Computed values

According to DFT-r2SCAN, an O vacancy with extra H and F, near the a-Al2O3/a-SiO2 interface (depth in a-Al2O3 = 0.6 Å, relative to interface 1) (remark: one site in one model; this method missed its lab check) has a O-H bond length (charge state +2) of 0.969 Å, a harmonic O-H stretch wavenumber (charge state +2) of 3674 cm-1, an anharmonic O-H stretch wavenumber (charge state +2) of 3490 cm-1, a harmonic O-D stretch wavenumber (charge state +2) of 2675 cm-1 and an anharmonic O-D stretch wavenumber (charge state +2) of 2576 cm-1.
At the DFT-r2SCAN level, an O vacancy with 2 H atoms added near the interface between orthorhombic Hf0.5Zr0.5O2(100) and amorphous SiO2 (in orthorhombic Hf0.5Zr0.5O2, 5.9 Å from interface 1) (remark: one site in one model; this method missed its lab check) shows a O-H bond length (charge state +2) of 0.974 Å, a harmonic O-H stretch wavenumber (charge state +2) of 3532 cm-1, an anharmonic O-H stretch wavenumber (charge state +2) of 3303 cm-1, a harmonic O-D stretch wavenumber (charge state +2) of 2571 cm-1 and an anharmonic O-D stretch wavenumber (charge state +2) of 2450 cm-1.
According to DFT-r2SCAN, near-interfacial V_O defect with one H atom added, a-HfO2 on a-Al2O3 (depth in a-HfO2 = 0.9 Å, relative to interface 1) (remark: one site in one model; the passivant doesn't stay bonded at the defect; this method missed its lab check) has a O-H bond length (charge state +3) of 0.983 Å, a harmonic O-H stretch wavenumber (charge state +3) of 3335 cm-1, an anharmonic O-H stretch wavenumber (charge state +3) of 3024 cm-1, a harmonic O-D stretch wavenumber (charge state +3) of 2428 cm-1 and an anharmonic O-D stretch wavenumber (charge state +3) of 2265 cm-1.